{"compound": "hafnium mononitride (HfN)", "space_group": "Fm-3m, no. 225", "system": "in shear on (001) along [110], other stresses relaxed", "method": "r2SCAN meta-GGA", "shortest Hf-N distance (among the unstrained crystal's neighbours, at the highest stress) [Å]": 2.24, "longest Hf-N distance (among the unstrained crystal's neighbours, at the highest stress) [Å]": 2.43}